Simulation summary

r2SCAN+rVV10 run on clean (0001) surface of cobalt, TiCl4 adsorbed, 0.84 nm² cell finished: d(Ti_ads–Co_surf), shortest = 2.13 Å, d(Cl_ads–Co_surf), shortest = 2.42 Å, adsorption-induced elongation of the molecule's longest-stretched Ti-Cl bond = 16 %, q_Bader of the adsorbed molecule = -0.82 e